optB88-vdW predicts that Hf4Te5S3 in Cm (remark: doubtful: it includes the strain energy of another functional's geometry) has a ΔE$_{mix}$ vs. P$\bar{3}$m1 HfS$_{2}$ and P$\bar{3}$m1 HfTe$_{2}$ of 24.90 meV per atom.